Sr6N3Br2F in P-3m1 / DFT (r2SCAN) / electron effective mass for density of states calculations 0.42 m_0 / effective density of states in the conduction band at room temperature 6.9e+18 per cm³ / energy of the next conduction band above the lowest one 0.58 eV / hole effective mass m_h* 15 m_0 / hole DOS effective mass 23 m_0 / effective density of states in the valence band at room temperature 2.8e+21 per cm³
AgBS2 in C2/c / r2SCAN+rVV10 shifted to the HSE06 gap / refractive index along the b axis at 589 nm 2.43 / refractive index n for 589 nm light polarised at 20° to the c axis 2.56 / RI at 589 nm (vibration direction 10° from a) 2.62
FeZnSb6 in C2/m / r2SCAN+rVV10 / E_f 0.1 eV/atom
Mg3NiRh2In3 in P-62m / DFT (r2SCAN) / ω_p 4.88 eV / RMS Fermi velocity 6.47 ×10⁵ m/s / ρλ 14.4 ×10⁻¹⁶ Ω m² / smallest principal plasma frequency 3.87 eV / maximum Drude plasma frequency 5.31 eV / figure of merit ρλ along the optimal transport axis 13.0 ×10⁻¹⁶ Ω m²
ZrNiPd2 in P4/mmm / DFT (r2SCAN) / mean Bader atomic volume of zirconium 12.4 Å^3 / mean Bader atomic volume of nickel 13.3 Å^3 / mean Bader atomic volume of palladium 17.2 Å^3
CrPSeS3 in C2/m / r2SCAN+rVV10 / magnetic moment 0.0 μB/atom
SrCaIr4 in F-43m / DFT (r2SCAN) / Sr 4d contribution to N(E_F) in states per eV per Sr atom 0.098 / Ca 3d contribution to N(E_F) in states per eV per Ca atom 0.074 / Ir 5d contribution to N(E_F) in states per eV per Ir atom 0.82
SrMg2ZnIn in I4mm / DFT (r2SCAN) / ρλ along the worst axis 11.9 ×10⁻¹⁶ Ω m²
PtGeS4 in P2/m / r2SCAN+rVV10 / electron effective mass m* 0.64 m_0
C17H14BFN2O2 in P2_1 / r2SCAN+rVV10 shifted to the HSE06 gap / computed onset energy in excess of the band gap E_g 0.10 eV / direct absorption edge (α = 10 μm⁻¹) 2.75 eV / α_dir(589 nm) 0.00 per μm / ideal solar conversion efficiency of a 0.5 micron thick PV cell without phonon-assisted absorption 7.5 %
SrPdPt in Imma / DFT (r2SCAN) / bulk modulus K 110 GPa
RbLi2YCl6 in R-3 / r2SCAN+rVV10 shifted to the HSE06 gap / direct absorption edge (α = 1 μm⁻¹) 6.86 eV / computed onset energy in excess of the band gap E_g 0.17 eV / direct absorption edge (α = 10 μm⁻¹) 6.93 eV / α_dir(589 nm) 0.00 per μm / ideal solar conversion efficiency of a 0.5 micron thick PV cell without phonon-assisted absorption 0.0 %